Computed values

When inward diffusion of O at the TiN(100) surface (1.4 O/nm², most stable site at depth ≤ 2.15 Å → most stable site at 2.15–4.3 Å depth) is calculated with BEEF-vdW on rescaled rev-vdW-DF2 geometries (remark: not checked against measurements; a host atom moved far off its site; not the effective barrier, as the route passes a lower minimum that would trap the atom), the energy of the saddle point relative to the starting site (without zero-point energy) is 3.34 eV.

We ran r²SCAN with a full core hole on an O atom (neighbours Ga at 1.80 Å (which has 4 O), Ga at 1.83 Å (5 O), Zn at 2.07 Å (4 O)) in a-Ga-Zn-O (cation ratio Ga:Zn = 5:1) (pristine structure from quench run 4, 1 eV line broadening, absolute energy scale set by the measured peak of ZnO) (remark: such values missed their lab check; a learned potential made the glass) and found that its onset of the O K-edge absorption (where the cross-section reaches 0.25 Mb) is 532.48 eV, its centroid of the O K-edge absorption (over 528 to 548 eV) is 538.95 eV, its peak energy of the O K-edge absorption (1st of 3 peaks) is 534.2 eV, its peak energy of the O K-edge absorption (2nd of 3 peaks) is 539.0 eV and its peak energy of the O K-edge absorption (3rd of 3 peaks) is 546.7 eV.